compound; space group; system; theory; E_strain [meV/atom]; mean in-plane stress (negative in compression) [GPa]
ferroelectric LiNbO3; R3c; +1% biaxial strain in the (11-20) plane; r²SCAN; 1.620; 2.421